First-principles data

Task: estimate the LAK on r2SCAN geometries result for an H atom (neighbours Zn at 1.54 Å (which has 3 O); nearest O at 2.44 and 2.61 Å) at an O vacancy holding one H (charge -1; as H on metal; the missing O was bonded to 2 In and 2 Zn; nearest metals In at 1.7 Å, Zn at 1.8 Å, In at 2.1 Å, Zn at 2.3 Å and Ga at 3.4 Å) in low-density non-crystalline InGaZnO4 (mass density 5.24 g/cm³) (remark: such values missed their lab check, which had only other elements; a learned potential made the glass; it may ionize in a larger cell; metals trap two of the electrons, and in HSE06 such forms are almost never as stable as charge +1).
Answer: ²H C_Q 0.075 MHz and quadrupolar asymmetry 0.04